| Crystal | Space group | System | Theory | Result |
|---|---|---|---|---|
| K2LiScBr6 | No. 87 | under biaxial strain of +1.5% in the (001) plane, other dimensions fixed | HSE06 | calculated direct gap E_g,dir 4.550 eV; total energy per atom referenced to zero strain 1.571 meV per atom; average in-plane stress (tensile positive) 0.564 GPa |
| C10H6Cl2N2S2 | No. 2 | at p = 1 GPa | r²SCAN+rVV10 | effective mass of electrons 0.84 mₑ |
| V3MoAl2C2 | No. 156 | - | PET-OMat-S (machine-learned potential) | B_0 168 GPa |
| ZrCd2 | No. 141 | (001)-plane biaxial strain: -0.75% | r2SCAN | mean density of states in a window of roughly ±0.4 eV centred on E_F 0.853 states/eV per atom; total energy per atom referenced to zero strain 0.933 meV per atom; average in-plane stress (tensile positive) -0.681 GPa |
| HgTa2O6 | P42/mnm | - | BEEF-vdW | elastic constant C13 135.8 GPa; elastic constant C33 286.3 GPa; elastic constant C44 40.31 GPa; Poisson's ratio (Voigt–Reuss–Hill average) 0.342; longitudinal acoustic velocity (polycrystalline average) 5.236 km s⁻¹; transverse sound velocity v_t of the polycrystalline aggregate 2.565 km s⁻¹ |
| Mn4FeRu3Ni4Al4 | No. 215 | - | MACE-MPA-0 (machine-learned potential) | B_0 178 GPa |
| GeSeTe | No. 71 | at p = 1.5 GPa | LDA | mean density of states in a window of roughly ±0.2 eV centred on E_F 0.328 states/eV per atom |
| L12 ZrPt3 | No. 221 | - | LDA | calculated band gap 0.00 eV |